Calculated properties

formula	space group	method	result
cotunnite-type CaH2	Pnma	r²SCAN+rVV10	pressure derivative of the average refractive index (dn/dP) 5.03 10⁻³ per GPa; largest stress-optical coefficient 4.88 per TPa; maximum acousto-optical figure of merit n⁶p²/(ρv³) for longitudinal sound waves 1.18 10⁻¹⁵ s³/kg; Brillouin figure (n⁷p²/ρv)_max 114 10⁻⁹ m² s/kg
FrCl3	R-3m	r²SCAN+rVV10	pressure derivative of the average refractive index (dn/dP) 56.46 10⁻³ per GPa; maximum acousto-optical figure of merit n⁶p²/(ρv³) for longitudinal sound waves 232.84 10⁻¹⁵ s³/kg; Brillouin figure (n⁷p²/ρv)_max 1564.4 10⁻⁹ m² s/kg
Cs2SnBr6	P-3m1	r²SCAN+rVV10	pressure derivative of the average refractive index (dn/dP) 56.93 10⁻³ per GPa; largest stress-optical coefficient 36.3 per TPa; maximum acousto-optical figure of merit n⁶p²/(ρv³) for longitudinal sound waves 103.63 10⁻¹⁵ s³/kg; Brillouin figure (n⁷p²/ρv)_max 662.6 10⁻⁹ m² s/kg
BaIn4I6	I4/mmm	r²SCAN+rVV10	pressure derivative of the average refractive index (dn/dP) 81.98 10⁻³ per GPa; largest stress-optical coefficient 114.2 per TPa; maximum acousto-optical figure of merit n⁶p²/(ρv³) for longitudinal sound waves 207.99 10⁻¹⁵ s³/kg; Brillouin figure (n⁷p²/ρv)_max 2047.4 10⁻⁹ m² s/kg